Computed values

Calculations on the band of the bend of OH bonded to Si (mixed with the Si-O stretch of OH bonded to Si; motion of the slab's own bonds; the lower in wavenumber of 2 such; one mode per cell) at the reacting site before the step O-SiMe3* + WF6 → O-WF5* + SiMe3F (earlier: SiMe3(NMe2) binds at O-H and loses NMe2 as HNMe2) on (101) surface of α-cristobalite SiO2 with 4.9 Q³ silanols/nm² (cell covering 1.6 square nanometres) with r²SCAN+rVV10 yield a portion of the band attributable to the stated motion of 39 %.
With r²SCAN+rVV10, we obtain for the band of the torsion of OH bonded to Ga (mixed with the skeletal bend at Si bonded to four O; Ga-O stretch of O bonded to Ga and Si; 2 modes per cell) at the reacting site after the step O-H* + Si(OEt)4 → O-Si(OEt)3* + EtOH on a-InGaZnO4 terminated by OH at an areal density of 6.9 nm⁻² (cell covering 1.2 square nanometres) (remark: one small patch, and a learned potential made the glass; the product may have lower forms) a portion of the band attributable to the stated motion of 33 %.